DFT results

Within mBEEF, RbTmO₂ (112̄0) [R3̄m] (3.4 Å film) is found to have an ionization energy of 3.72 eV.
An isolated sheet of Mg₂Al₂Se₃Te₂ [P3̄m1] (1 layer) was studied in GAM, where its ionization energy equals 4.91 eV.
CuBiS₂ (112̄0) [R3̄m] (10.4 Å film) was studied in PBEsol, where its ionization energy equals 4.86 eV.
Within r²SCAN, CsPdCl₃ (010) [Ibam] (13.6 Å film) is found to have an ionization energy of 5.74 eV.
LiSrBi (100) [Pnma] (12.1 Å film) was studied in WC, where its ionization energy equals 3.57 eV.
Within r²SCAN, the (101) surface of Y2Ti2O5S2 [I4/mmm] (3.7 Å film) is found to have an ionization energy of 6.10 eV.
Within r²SCAN, Sr₂PtNiO₆ (112̄0) [R3̄] (11.1 Å film) is found to have an ionization energy of 5.59 eV.
KTiS₂ (112̄0) [R3m] (7.1 Å film) was studied in LDA, where its ionization energy equals 2.37 eV.
Within r²SCAN, the (110) surface of YScIn2N4 [P4mm] (7.0 Å film) is found to have an ionization energy of 3.93 eV.
Within LDA, YS₂ (001) [P2₁/c] (3.9 Å film) is found to have an ionization energy of 6.45 eV.
A film with its surfaces parallel to the (100) planes of YInGaN₃ (about 11 Å thick (on the ordered crystal's own axes)) was studied in LDA, where its ionization energy equals 6.03 eV.
Within vdW-DF-cx, Zn₃S₂Te (101̄0) [P6₃mc] (10.3 Å film) is found to have an ionization energy of 4.27 eV.